First-principles data

Calculations on BiSb2Te3 (space group #164) with r2SCAN+rVV10 yield a small-sphere absorption in water over the 400–700 nm range of 6.6 μm²/μm³ and a small-sphere absorption in water over the 700–1350 nm range of 1.6 μm²/μm³. With DFT-r2SCAN, we obtain for NiSiAsP2 (space group #8) an electric field gradient (EFG) Vzz at nickel nuclei of 2.01 ×10²¹ V/m², an EFG asymmetry parameter η at the Ni site of 0.17, an unsigned quadrupole coupling constant (QCC) of Ni of 7.87 MHz, a highest ν_NQR(Ni) of 3.95 MHz, an electric field gradient (EFG) Vzz at silicon nuclei of -3.57 ×10²¹ V/m² and an EFG asymmetry parameter η at the Si site of 0.09. Calculations on Ba11Sb10 (space group #71) with r2SCAN+rVV10 yield an imaginary dielectric function ε2 (interband only) at 0.5 eV of 0.26, an imaginary dielectric function ε2 (interband only) at 0.75 eV of 1.4, an imaginary dielectric function ε2 (interband only) at 1 eV of 3.9, an imaginary dielectric function ε2 (interband only) at 1.25 eV of 5.8, an imaginary dielectric function ε2 (interband only) at 1.5 eV of 7.4 and an imaginary dielectric function ε2 (interband only) at 2 eV of 11. Calculations on Hf3Fe2Co7 (space group #166) with DFT-r2SCAN yield a calculated energy band gap of 0.0 eV. Calculations on Mg2IrAu (space group P4/mmm) with DFT-r2SCAN yield a real part of the relative permittivity at 633 nm of -18 and a dielectric loss factor ε″ at 633 nm wavelength of 21. Calculations on YIrAs (space group #189) with DFT-r2SCAN yield a bulk modulus K of 154 GPa. Calculations on Sr3Pd2Sb4 (space group #12) with r2SCAN+rVV10 yield a g(EF) of 0.45 per eV per atom. Calculations on SrAuGa3 (space group Cmcm) with DFT-r2SCAN yield a calculated Eg^SOC of 0.00 eV. With DFT-r2SCAN, we obtain for Y5Pd4Pt (space group P4/mmm) a calculated energy band gap of 0.0 eV. Calculations on VFe2Co (space group #123) with r2SCAN with spin–orbit coupling yield a magnetocrystalline anisotropy constant of 0.15 MJ/m³, an E_MAE of 0.011 meV per magnetic atom, a magnetocrystalline anisotropy field μ₀H_A of 0.30 T, a magnetic hardness parameter √(K/(μ₀M_s²)) of 0.35, an upper bound on (BH)_max of 222 kJ/m³ and a spin magnetisation of 1.24 T. With DFT-r2SCAN, we obtain for delta-Ni2Si a Bader partial charge averaged over Ni sites of -0.27 e and a Bader partial charge averaged over Si sites of 0.55 e. With DFT-r2SCAN, we obtain for WMoFeB2 (space group #44) a C11 of 481 GPa, a C12 of 172 GPa, a C13 of 230 GPa, a C22 of 553 GPa, a C23 of 155 GPa and a C33 of 561 GPa.